Computed values

1. CoAl in Pm-3m, cubic, free-standing (110) slab, 0.2 nm thick,, 1 atom thick, at 300 K, current in the [001] direction: DFT (PBEsol) (remark: not checked against measurements) ballistic conductance per unit width at E − EF = -0.2 eV 3.40 G₀/nm, ballistic conductance per unit width at E − EF = -0.1 eV 3.41 G₀/nm, ballistic conductance per unit width at E − EF = +0.1 eV 3.83 G₀/nm, ballistic conductance per unit width at E − EF = +0.2 eV 3.57 G₀/nm
2. Ru in P63/mmc, hexagonal, free-standing (0001) slab, 0.64 nm thick,, 3 layers of atoms, upper face decorated with ordered hydrogen adatoms (7.9 nm⁻²), J ∥ [11-20], T = 300 K: RPBE on rescaled r²SCAN geometries (remark: not checked against measurements) G_ball/W 11.6 G₀/nm, Sharvin conductance per unit area 1.39 ×10¹⁵ S/m², ballistic conductance per unit area relative to bulk 0.966, conductivity ratio σ/σ_bulk assuming equal, constant relaxation times 0.738, ballistic conductance relative to the clean film along the same crystal direction 0.862
3. TiSi2 in Fddd, orthorhombic, free-standing (001) slab, 0.64 nm thick,, lattice parameters ordered a < b < c, thickness 3 atomic layers, top face covered with an ordered layer of adsorbed fluorine at 5.1 atoms/nm², [1-10] transport at 300 K: r2SCAN meta-GGA (remark: not checked against measurements; magnetic here, unlike the bulk, perhaps spuriously; functionals differ widely on its moments) G_ball/W 3.00 G₀/nm, Sharvin conductance per unit area 0.363 ×10¹⁵ S/m², ballistic conductance per unit area relative to bulk 0.584, conductivity ratio σ/σ_bulk assuming equal, constant relaxation times 0.254, majority-spin fraction of the ballistic conductance 44 %, ballistic conductance relative to the clean film along the same crystal direction 0.732
4. TiN in Fm-3m, cubic, free-standing (100) slab, 0.64 nm thick,, 3 layers of atoms, upper face decorated with ordered chlorine adatoms (5.6 nm⁻²), J ∥ [011], T = 300 K: r2SCAN meta-GGA (remark: not checked against measurements) G_ball/W 7.31 G₀/nm, Sharvin conductance per unit area 0.891 ×10¹⁵ S/m², ballistic conductance per unit area relative to bulk 0.709, conductivity ratio σ/σ_bulk assuming equal, constant relaxation times 0.615, ballistic conductance relative to the clean film along the same crystal direction 0.756
5. CoSi2 in Fm-3m, cubic, free-standing (111) slab, 1.23 nm thick,, 12-atomic-layer slab, both surfaces Si-terminated, unrelaxed spacing of 0.77 Å to the subsurface Co layer, ordered H adlayer (8.2 atoms/nm²) on the top surface, T = 300 K, transport along [1-21]: r2SCAN meta-GGA (remark: not checked against measurements) G_ball/W 11.3 G₀/nm, Sharvin conductance per unit area 0.714 ×10¹⁵ S/m², ballistic conductance per unit area relative to bulk 0.879, conductivity ratio σ/σ_bulk assuming equal, constant relaxation times 0.685, ballistic conductance relative to the clean film along the same crystal direction 0.839
6. Cu in Fm-3m, cubic, free-standing (100) slab, 2.32 nm thick,, conduction along [011] at 300 K, 13 atomic planes thick: RPBE on rescaled r²SCAN geometries (remark: not checked against measurements) ballistic conductance per unit width at E − EF = -0.2 eV 33.3 G₀/nm, ballistic conductance per unit width at E − EF = -0.1 eV 33.4 G₀/nm, ballistic conductance per unit width at E − EF = +0.1 eV 34.5 G₀/nm, ballistic conductance per unit width at E − EF = +0.2 eV 34.5 G₀/nm
7. MoSi2 in I4/mmm, tetragonal, free-standing (110) slab, 0.68 nm thick,, 3 layers of atoms, upper face decorated with ordered hydrogen adatoms (5.6 nm⁻²), J ∥ [1-10], T = 300 K: PBEsol on rescaled r²SCAN geometries (remark: not checked against measurements) ballistic conductance per unit width at E − EF = -0.2 eV 4.93 G₀/nm, ballistic conductance per unit width at E − EF = -0.1 eV 3.63 G₀/nm, ballistic conductance per unit width at E − EF = +0.1 eV 4.04 G₀/nm, ballistic conductance per unit width at E − EF = +0.2 eV 4.90 G₀/nm
8. Mo3Al in Pm-3n, cubic, free-standing (100) slab, 0.93 nm thick,, 7-atomic-layer film at 300 K, mixed Al–Mo termination at each surface, current flow along the less conducting <100> direction in the film plane: RPBE on rescaled r²SCAN geometries (remark: not checked against measurements) ballistic conductance per unit width at E − EF = -0.2 eV 7.48 G₀/nm, ballistic conductance per unit width at E − EF = -0.1 eV 7.81 G₀/nm, ballistic conductance per unit width at E − EF = +0.1 eV 6.69 G₀/nm, ballistic conductance per unit width at E − EF = +0.2 eV 7.43 G₀/nm
9. CoSi in P213, cubic, free-standing (100) slab, 1.75 nm thick,, thickness: 32 atomic layers, termination on both faces: Co/Si cut 0.87 Å above the next Co/Si layer, temperature: 300 K, current direction: more conductive in-plane <100>: PBEsol + non-self-consistent spin-orbit coupling on rescaled r²SCAN geometries (remark: not checked against measurements; functionals differ widely on its moments) ballistic conductance per unit width at E − EF = -0.2 eV 5.52 G₀/nm, ballistic conductance per unit width at E − EF = -0.1 eV 4.71 G₀/nm, ballistic conductance per unit width at E − EF = +0.1 eV 5.07 G₀/nm, ballistic conductance per unit width at E − EF = +0.2 eV 5.01 G₀/nm
10. TaN in P-6m2, hexagonal, free-standing (0001) slab, 1.01 nm thick,, thickness 7 atomic layers, two Ta-terminated surfaces, T = 300 K, I ∥ [11-20]: RPBE on rescaled r²SCAN geometries (remark: not checked against measurements; functionals differ widely on its moments) G_ball/W 8.62 G₀/nm, Sharvin conductance per unit area 0.656 ×10¹⁵ S/m², ballistic conductance per unit area relative to bulk 15.9, conductivity ratio σ/σ_bulk assuming equal, constant relaxation times 13.8
11. WSi2 in I4/mmm, free-standing 0.68 nm thick (110) film, 3 atomic layers, with 5.6 Cl atoms/nm² adsorbed in an ordered layer on the top face, 300 K, current along [1-1-1]: PBEsol on rescaled r²SCAN geometries (remark: not checked against measurements) G_ball/W 5.78 G₀/nm, Sharvin conductance per unit area 0.658 ×10¹⁵ S/m², ballistic conductance per unit area relative to bulk 3.92, conductivity ratio σ/σ_bulk assuming equal, constant relaxation times 1.66, majority-spin fraction of the ballistic conductance 48 %, ballistic conductance relative to the clean film along the same crystal direction 0.783
12. RhAl in Pm-3m, cubic, free-standing (110) slab, 0.84 nm thick,, conduction along [001] at 300 K, 4 atomic planes thick: PBEsol on rescaled r²SCAN geometries (remark: not checked against measurements) G_ball/W 8.07 G₀/nm, Sharvin conductance per unit area 0.743 ×10¹⁵ S/m², ballistic conductance per unit area relative to bulk 1.54, conductivity ratio σ/σ_bulk assuming equal, constant relaxation times 1.21
13. RuAl in Pm-3m, cubic, free-standing (110) slab, 1.05 nm thick,, 5 layers of atoms, upper face decorated with ordered nitrogen adatoms (7.9 nm⁻²), J ∥ [001], T = 300 K: PBEsol on rescaled r²SCAN geometries (remark: not checked against measurements; functionals differ widely on its moments) G_ball/W 12.3 G₀/nm, Sharvin conductance per unit area 0.904 ×10¹⁵ S/m², ballistic conductance per unit area relative to bulk 0.706, conductivity ratio σ/σ_bulk assuming equal, constant relaxation times 0.421, ballistic conductance relative to the clean film along the same crystal direction 0.772
14. CuAl2 in I4/mcm, tetragonal, free-standing (110) slab, 0.99 nm thick,, ordered oxygen adsorption at 4.9 atoms/nm² on the upper face of a slab of 9 atomic planes, each side ending in Al initially 1.35 Å from the Al plane beneath, conduction along [001] at 300 K: RPBE on rescaled r²SCAN geometries (remark: not checked against measurements) ballistic conductance per unit width at E − EF = -0.2 eV 7.21 G₀/nm, ballistic conductance per unit width at E − EF = -0.1 eV 7.28 G₀/nm, ballistic conductance per unit width at E − EF = +0.1 eV 7.04 G₀/nm, ballistic conductance per unit width at E − EF = +0.2 eV 6.12 G₀/nm
15. Ir in Fm-3m, free-standing 1.11 nm thick (111) film, 5 atomic layers, 300 K, current along [10-1]: RPBE on rescaled r²SCAN geometries (remark: not checked against measurements) G_ball/W 26.0 G₀/nm, Sharvin conductance per unit area 1.79 ×10¹⁵ S/m², ballistic conductance per unit area relative to bulk 0.900, conductivity ratio σ/σ_bulk assuming equal, constant relaxation times 0.741
16. WC in P-6m2, hexagonal, free-standing (0001) slab, 1.85 nm thick,, thickness 13 atomic layers, two W-terminated surfaces, T = 300 K, I ∥ [1-100]: PBEsol + non-self-consistent spin-orbit coupling on rescaled r²SCAN geometries (remark: not checked against measurements) ballistic conductance per unit width at E − EF = -0.2 eV 10.0 G₀/nm, ballistic conductance per unit width at E − EF = -0.1 eV 9.69 G₀/nm, ballistic conductance per unit width at E − EF = +0.1 eV 7.92 G₀/nm, ballistic conductance per unit width at E − EF = +0.2 eV 8.20 G₀/nm